First-principles data

Within r2SCAN+rVV10, a surface Si atom (bonded to 3 Co and Si, and to Mo of the adsorbate; level with the adsorbate-free surface's top heavy atom; one of 2 alike) beside reacted Mo(CO)6 (split into C5MoO5 (on Co and Si) and CO (on Co)) on clean CoSi₂(111) surface with Si–Co–Si trilayer termination (adsorbate coverage of 0.91 per nm²) (remark: other products may be lower) is found to have a Si-Co bond length (min) of 2.25 Å, a d_max(Si–Co) of 2.29 Å, an internuclear distance of the silicon-silicon bond of 2.60 Å and a Si–Mo(ads) bond length of 2.96 Å.